Crystal & Symmetry & Theory & Electron band mass [mₑ] \\
\hline
magnesium cadmium phosphide (Mg$_2$CdP$_2$) & P3m1 & DFT (r2SCAN) & 0.27 \\
erbium protactinium molybdenum oxide (ErPaMoO$_6$) & P4$_2$nm & DFT (r2SCAN) & 12.00 \\
C$_{10}$H$_{10}$FeN$_{12}$O$_2$ & P2$_1$/c & r2SCAN+rVV10 & 2.40 \\
Mn$_2$(BO$_3$)F & Pnma & r2SCAN+U & 0.47 \\
scandium chloride (ScCl$_5$) & P2/m & r2SCAN+rVV10 & 1.30 \\
LuCrO4 & I4122 & r2SCAN+U & 3.90 \\
calcium indium arsenide (Ca$_3$In$_2$As$_4$) & C2/c & r2SCAN+rVV10 & 0.52 \\
tin fluoride (SnF$_2$) & C2/m & r2SCAN+rVV10 & 0.72 \\
calcium tantalum oxide (Ca$_4$Ta$_2$O$_9$) & P2$_1$/c & DFT (r2SCAN) & 1.40 \\
silver zinc chloride (Ag$_2$Zn$_2$Cl$_7$) & C2/m & r2SCAN+rVV10 & 2.20 \\
C$_8$H$_{10}$N$_4$OS$_2$ & P2$_1$ & r2SCAN+rVV10 & 5.30 \\
LuYSi$_2$O$_7$ & C2 & DFT (r2SCAN) & 0.53 \\
TeSe$_2$ & R$\bar{3}$m & r2SCAN+rVV10 & 0.11 \\
RaPbTeO$_6$ & P312 & DFT (r2SCAN) & 0.45 \\
Na3UNp2S6 & C2/m & DFT (r2SCAN) & 0.59 \\
calcium vanadium fluoride (CaVF$_4$) & C2/c & r2SCAN+U & 0.71 \\
CsHo(SeO$_4$)$_2$ & P$\bar{3}$ & DFT (r2SCAN) & 0.63 \\
cesium strontium gallium selenide (CsSrGaSe$_3$) & Cmcm & r2SCAN+rVV10 & 0.35 \\
thallium niobium vanadium chloride (Tl$_2$Nb$_6$VCl$_{18}$) & R$\bar{3}$ & r2SCAN+U & 20.00 \\
potassium sodium thallium fluoride (KNaTlF$_5$) & C2/c & DFT (r2SCAN) & 0.86 \\
K$_2$MoCl$_2$F$_4$ & C2/m & r2SCAN+U & 19.00 \\
lithium barium iridium fluoride (LiBaIrF$_6$) & P312 & DFT (r2SCAN) & 9.40 \\
strontium manganese oxide (SrMn$_3$O$_6$) & Cc & r2SCAN+U & 3.20 \\
CaHf(PO$_4$)$_2$ & C2/m & DFT (r2SCAN) & 1.50 \\